DFT results

PET-MAD-S 1.6 (machine-learned potential) gives the (010) surface of Ti2HfCN2 in Imm2 (8.7 Å film) a surface energy of 1.6 J m⁻².

r²SCAN predicts that a neutral native Pd interstitial in palladinite (PdO) (32-atom supercell, Pd-rich conditions) (remark: doubtful: it includes the strain energy of another functional's geometry) has an E_f of 2.8 eV.

PBE+D3(BJ) predicts that poitevinite (H2CuSO5) (remark: doubtful) has a theoretical widest gap in the density of states around EF of 3.334 eV and a theoretical gap between the highest occupied and lowest unoccupied levels of 0.630 eV.

PBE gives fluorite ZrO2 a lattice parameter a of 5.102 Å, a density of 6.163 g cm⁻³, a ⟨dNN⟩ of 2.209 Å and an average distance from O to its 4 nearest neighbors of 2.209 Å. In the lab, it shows a = 5.08 Å (fluorite) and a density of 6.09 g/cm³ (cubic, approximate).